PET-OMat-S (machine-learned potential) run on orthorhombic InGaSeS (Ima2) (remark: doubtful: the cell and its end members may not have kept one structure) finished: energy of mixing from InGaSe2 and InGaS2 in the I4/mcm structure = 3.312 meV/atom